Simulation summary

- L10 PdPt: WC (remark: doubtful: it includes the strain energy of another functional's geometry) mixing energy relative to Pd and Pt in the Fm-3m structure -37.95 meV atom⁻¹
- trigonal GaAlN2 (space group P3m1), Zn incorporated on the Al sublattice (site 2 of 2), substitution level 1/8: DFT (PBEsol) a-axis length 3.149 Å, c-axis length 10.25 Å, mean dopant-site bond length (CN = 4) 2.001 Å, per-atom volume change ΔV/V0 0.855 %
- alpha-cristobalite SiO2 (space group P41212), (001) surface, 7.1 Å film: DFT (PBE) VBM depth below vacuum 8.14 eV [expt.: SiO2 (amorphous): ionisation energy = 9.4 eV]
- monoclinic HfPtS4 (space group P2/m), two-dimensional (2D) nanosheet, thickness 1 layer: HSE06 hybrid DFT (remark: doubtful: the cell's symmetry or starting geometry may have kept it from a lower structure) theoretical bandgap 1.59 eV
- tetragonal ScTaFeCo (space group P4mm), neutral Sc vacancy, periodic cell with 32 atoms: r2SCAN meta-GGA average DOS within approximately ±0.4 eV of the Fermi level 0.551 states/eV per atom, near-EF spin polarization 32.95 %, total magnetization of the cell 7.064 μB, maximum spin magnetic moment on a single atom 1.236 μB
- trigonal SnSi5C6 (space group P3m1), neutral Si vacancy (site 2 of 5), 36-atom cell, chemical potentials of the pure elements: DFT (PBE) E_form 7.09 eV
- Janus PtSSe (space group P3m1), sheet, 3 layers: DFT-LDA (remark: doubtful) electron work function 5.81 eV
- MoSTe (space group P-3m1), sheet, 3 layers: PBE+D3(BJ) energy of cleavage 0.60 J/m2